DFT results

Compound	Symmetry	System	Functional	Result
MoTaS2Te2	Pm	ultrathin sheet, 3 layers	r²SCAN	density of electronic states g(E) within roughly 0.2 eV on either side of the Fermi level 0.584 states/eV per atom
La3CoGa3Sn2	P-62m	-	GGA-PBEsol	density of electronic states g(E) within roughly 0.2 eV on either side of the Fermi level 0.521 states/eV per atom; G_H 36.57 GPa; aggregate Young's modulus Y (VRH) 93.08 GPa; elastic stiffness c11 95.81 GPa; elastic stiffness c12 49.62 GPa; elastic stiffness c13 50.45 GPa